First-principles data

According to r2SCAN, the 193Ir Mössbauer spectrum of IrGa in C2/m has an average isomer shift relative to Ir metal of -1.16 mm/s.

According to r2SCAN, MgPdCuZn in F4̄3m has a Pd 4d contribution to N(E_F) in states per eV per Pd atom of 0.17, a Cu 3d contribution to N(E_F) in states per eV per Cu atom of 0.073 and a Zn 3d contribution to N(E_F) in states per eV per Zn atom of 0.007.

At the r2SCAN+rVV10 level, C₁₂H₁₂CdN₄O₅S in P1̄ shows an electron effective mass along a direction 13° from [100] of 4.3 m₀ and an effective mass of electrons at an angle of 11° to [110] of 11 m₀.

According to r2SCAN+rVV10, Cs₃UNp₂Se₆ in C2/m has an absolute value of the spin moment μ_S at the U site (SOC included) of 2.53 Bohr magnetons, an absolute value of the spin moment μ_S at the Np site (SOC included) of 3.61 Bohr magnetons and a net spin moment with SOC of 10.65 μB per formula unit.

According to r2SCAN+rVV10, Rb₂UPu₂Se₆ in C2/m has a hull distance of 8 meV per atom, a cohesive energy E_c of 4.58 eV atom⁻¹, a density ρ of 6.10 g/cc and a formation energy per atom including spin-orbit coupling of -1.725 eV atom⁻¹.

According to r2SCAN, GdY₂Mg₃Ru₂Pt in Amm2 has a DOS(E_F) of 0.30 per eV per atom.

According to r2SCAN, LaMg₃Ag₂ in P6/mmm has an interband imaginary permittivity ε″ at 3 eV of 8.3 and an interband imaginary permittivity ε″ at 5 eV of 3.9.

According to r2SCAN, Ti₂WSn in P4/mmm has a formation enthalpy of -0.25 eV atom⁻¹.

At the r2SCAN level, Na₂PuAlH₈ in P2/m shows a minimum aluminum–hydrogen bond distance d_min of 1.70 Å, a first-neighbor distance r(H–H) of 2.09 Å, a minimum sodium–hydrogen bond distance d_min of 2.15 Å and a minimum plutonium–hydrogen bond distance d_min of 2.31 Å.

At the r2SCAN+U level, Li₆CuB₄O₁₀ in P1 shows a hull distance of 38 meV per atom and a density ρ of 2.64 g/cc.

According to r2SCAN+rVV10, SbP₂O₆F₂ in P3̄ has a mean Bader atomic volume of antimony of 11.6 Å³, a mean Bader atomic volume of phosphorus of 2.8 Å³, a mean Bader atomic volume of oxygen of 16.0 Å³ and a mean Bader atomic volume of fluorine of 15.6 Å³.

According to r2SCAN, LaScAl₄ in R3̄m has an interband imaginary permittivity ε″ at 3 eV of 20 and an interband imaginary permittivity ε″ at 5 eV of 8.8.